Computed values

r2SCAN+rVV10 shifted to the HSE06 gap predicts that triclinic C11H19N3O3 in P1, #1 has a n (λ = 589 nm, E at 33° to b) of 1.58, a n (λ = 589 nm, E at 32° to a) of 1.62 and a principal index of refraction at λ = 589 nm with vibration direction 54° from c of 1.68.